yttrium hexaboride (YB6) [Pm-3m], neutral boron self-interstitial, 28-atom simulation cell, Y-rich chemical potentials | SevenNet-0 (machine-learned potential) (remark: doubtful) | formation energy E_f 1.2 eV
cesium platinum sulfide Cs2Pt3S4 [Fmmm] | DFT-PBE | ΔH_f -0.8 eV atom⁻¹